Simulation summary

formula	space group	functional	Re ε_r at 633 nm wavelength	Im(ε) at 633 nm
CaMg11Rh	C2/m	r2SCAN	-16	15